Formula  Space group  Case  Theory  Result
AlTi$_{2}$O$_{5}$  No. 63  (1 1 0) slab  r2SCAN  γ$_{surf}$ 0.95 J/m2
Sc$_{3}$Te  No. 63  -  r2SCAN+rVV10  density ρ 4.63 g/cm3; formation energy with respect to competing phases 15 meV/atom; E$_{coh}$ per atom 4.47 eV atom⁻¹; total DOS at the Fermi energy 0.73 per eV per atom